First-principles data

| Formula | System | Method | Remark | Bond length between adsorbate Cl and surface Al [Å] | Minimum adsorbate–substrate bond length d(Cl–Ru) [Å] | d_max(Cl–Ru) to the surface [Å] | Height above the topmost non-hydrogen atom of the adsorbate-free surface [Å] |
|---|---|---|---|---|---|---|---|
| clean RuAl(110) | Cl atom (bonded to Al and 2 Ru of the surface; one of 3 alike) of reacted Si2Cl6 (split into Cl3Si2 (on Ru) and 3 × Cl (on Al and Ru)), θ = 1.00 nm⁻² | r²SCAN+rVV10 | other products may be lower | 2.34 | 2.45 | 2.48 | 1.9 |